First-principles data

RuLaSr₂O₆ (P1̄, No. 2) was studied in PBEsol+SOC, where its magnetic moment equals 0.3 μB/atom.
Within r2SCAN meta-GGA, NiCu₅Co₄ (P2/m, No. 10) (uniaxial strain ε = +0.8% along [100]) is found to have a magnetic moment of 0.8 μB/atom.
Within r2SCAN meta-GGA, NiPt₂Pd₃Fe₂ (Pmm2, No. 25) is found to have a magnetic moment of 1.0 μB/atom.
Ga₄Co₃Pt (R3, No. 146) (antiferromagnetic order between adjacent (0001) planes) was studied in r2SCAN meta-GGA, where its magnetic moment equals 0.0 μB/atom.